optB88-vdW on rev-vdW-DF2 geometries run on clean Ta-terminated θ-TaN(0001), ordered monolayer of the carboxylic acid C9H18O2 (R-COOH → RCOO* + ½ H2, R = octyl), 4.48 molecules per nm², 1 per cell (remark: not checked against measurements; the uncoated surface has a lower, rebuilt form; a carboxylate has bent over, and binds through its carbon too) finished: energy of reaction per attached molecule starting from the unfunctionalised substrate and the gas (negative if downhill) = -4.02 eV
PBEsol on r2SCAN+rVV10 geometries run on polar o-phase (Pca21) Hf0.5Zr0.5O2 (001) film with 6 layers of metal ions and vacuum on both sides, polar axis c, Hf and Zr in alternate planes, 1×2 cell, with 2 × (OH⁻ added on the positive face and H⁺ added on the negative face), doped with 2 Nd for Hf and 1 O vacancy per 53 Å² cell, dopants in the outermost cation layer at the polarization's negative face (remark: not checked against measurements; sensitive to the arrangement of H) finished: ΔE_vac(doped) − ΔE_vac(undoped) with ΔE_vac taken as positive minus negative polar face = 0.38 eV
TASK run on near-interface V_N, Si3N4 on the polar faces of Al0.25Ga0.75N, 5.9 Å into the Al0.25Ga0.75N from interface 2, the N face, (000-1), of Al0.25Ga0.75N against Si3N4, at a site bonded to 2 Al + 2 Ga (remark: one site in one model; the same calculation in HSE06 missed its lab check) finished: (+1/0) charge transition level above the VBM of Al0.25Ga0.75N = 2.98 eV, (0/-1) charge transition level above the VBM of Al0.25Ga0.75N = 3.37 eV
HSE06-D3(BJ)//r2SCAN+rVV10 run on bare InP (110) surface, reaction SiH4(g) → SiH3* + H* (dissociative adsorption; SiH3 goes to the P atom and H to the In atom) at two top atoms that face each other across a trough (bare In and bare P), 1.47 nm² cell (remark: r2SCAN+rVV10 missed its lab check on barriers) finished: intrinsic activation energy (adsorbed state to transition state) = 0.32 eV, energy of the transition state with respect to the infinitely separated reactants = -0.13 eV, reverse barrier height = 0.35 eV, effective activation barrier E_eff (maximum height of any state above any preceding state) = 0.32 eV
r2SCAN+rVV10 run on B2H6 adsorbed on GaN(0001), with OH on three in four of the top Ga atoms and H2O on the rest, coverage 0.95 per nm², reacted: split into B2OH6 (with OH from the surface, unbound) and H (on Ga), 1 B-H bond opened (remark: not checked against measurements; the slab has an unscreened polarization field; the surface is metastable, as it has a lower form; other products may be lower) finished: energy of reactive adsorption from the gas phase, negative for exothermic adsorption = -0.83 eV
HSE06 on r2SCAN+rVV10 geometries run on wurtzite-structure AlN with 6.25% cation-site occupancy by silicon and 2.08% charge-compensating metal-site vacancies, (0001) film at 0% biaxial strain, one quasi-random Al44Si3N48 cell (remark: this method missed its lab check) finished: calculated band-gap energy (counting any defect levels) = 4.03 eV
PBEsol ΔSCF on r2SCAN+rVV10 geometries run on pristine Co(0001), surface Co atom (bonded to 9 Co, and to Cl and In of the adsorbate; 0.1 Å above the adsorbate-free surface's top heavy atom) beside reacted InCl3 (split into In (on Co) and 3 × Cl (on Co)), coverage 1.19 per nm² (remark: its lab check passed, but had no case like this; its calibration, in a metal, may not carry over; other products may be lower; about the mean of a spin-split line) finished: Co 2p3/2 BE (vs. EF, one-point calibration to experiment) = 778.14 eV
HSE06 ΔSCF on r2SCAN geometries run on amorphous oxide with a metal composition of In:Ga:Zn = 1:2:1, Zn atom (neighbours O at 2.04, 2.04, 2.04 and 2.39 Å; H at 1.64 Å; nearest metal Ga at 2.92 Å; 1.64 Å from the defect) at an O vacancy holding one H (charge -1; as H on metal; the missing O was bonded to 1 In, 1 Ga and 1 Zn; nearest metals Ga at 1.6 Å, Zn at 1.7 Å, In at 2.5 Å, Zn at 3.2 Å and Ga at 3.2 Å) (remark: not checked against measurements; a learned potential made the glass; metals trap two of the electrons, and in HSE06 such forms are almost never as stable as charge +1; without the cell's charged background, about 0.2 eV higher per unit of positive charge) finished: zinc 2p core-level binding energy minus its mean value in the film without defects = 0.09 eV
PBEsol on r2SCAN+rVV10 geometries run on perovskite BaTiO3 with 2 Na for Ba and 2 Ta for Ti in 8 formula units, one quasi-random cell, stress-free, space group Cm, pseudocubic axes a ≤ b ≤ c (remark: not checked against measurements) finished: ⟨Z*aa⟩ of Na = 1.19 e, mean Born effective charge Z*bb of Na = 1.19 e, average Born effective charge of Na along the c axis = 1.17 e, ⟨Z*aa⟩ of Ba = 2.74 e, mean Born effective charge Z*bb of Ba = 2.74 e, average Born effective charge of Ba along the c axis = 2.82 e
DFT-r2SCAN run on a-In-Zn-O (cation ratio In:Zn = 2:1), Zn atom (bonded to 4 O; 3.67 Å from the defect) at interstitial H (charge +1; as a hydroxyl; nearest metals Zn at 2.3 Å, In at 2.6 Å, In at 2.7 Å, In at 2.7 Å and In at 2.8 Å) (remark: such values missed their lab check; a learned potential made the glass; the structure isn't a minimum in HSE06) finished: C_Q (e²qQ/h) of ⁶⁷Zn = -23.9 MHz, quadrupole asymmetry parameter η = 0.62
PBEsol on HSE06 geometries run on wurtzite AlN in P63mc, Ru on Al's site, charge 0, spin 1/2, about C1 symmetry finished: total spin population on the Al atoms = 0.10 electrons, total spin population on the N atoms = 0.29 electrons, total spin population on the Ru atoms = 0.62 electrons
r2SCAN+rVV10 run on α-cristobalite SiO2(101) surface with 4.9 single silanol groups per nm², band of the O-H stretch of weakly hydrogen-bonded OH bonded to Si (the lower in wavenumber of 2 such; 2 modes per cell) at the reacting site after the step O-H* + RuCpEt(CO)2 → O-Ru(C5H5)(CO)2* + C2H6, 1.6 nm² cell (remark: such values missed their lab check in r2SCAN+rVV10; the product may have lower forms) finished: intensity-weighted centroid of the harmonic frequencies = 3748 cm-1, ν̃_harm with H replaced by ²H = 2730 cm-1